{"formula": "Ba2 O6 Pb1 Ti1", "sg": "P4/mmm", "xc": "SCAN", "mean electron effective mass [electron masses]": 0.29}
{"formula": "Mo2 Si6 W1", "sg": "C222", "case": "(010)-plane biaxial strain: +0.75%", "xc": "HSEsol", "computed band gap [eV]": 0.44}
{"formula": "BaTiO3", "sg": "Amm2", "xc": "GW (G0W0 from PBE)", "computed smallest direct gap [eV]": 4.085, "measured": "BaTiO3 (tetragonal, P4mm): smallest direct gap 3.13 eV (single crystal, 298 K, from k^2 extrapolation, optical absorption edge)"}
{"formula": "ordered Si₀.₅Ge₀.₅", "sg": "R-3m", "case": "[0001] axis strained uniaxially by +0.5%", "xc": "revPBE", "hole mass (harmonic mean over directions) [m_e]": 0.155}
{"formula": "diaspore (HAlO₂)", "xc": "HSE06@PBE", "computed smallest direct gap [eV]": 7.697}
{"formula": "As2 Se3", "sg": "C2/m", "case": "under uniaxial strain of +2% in the [001] direction, other dimensions fixed", "xc": "PBE+D3(BJ)", "energy relative to the unstrained cell [meV/atom]": 1.529, "uniaxial stress, positive in tension [GPa]": 1.108}
{"formula": "Ag1 Al7", "sg": "P-6m2", "xc": "PET-OMat-S (machine-learned potential)", "elastic constant C44 [GPa]": 3.46, "Poisson's ratio (Hill average)": 0.435}
{"formula": "Ge1 Ti1", "sg": "F-43m", "xc": "PBEsol", "volume [Å³ per atom]": 23.9}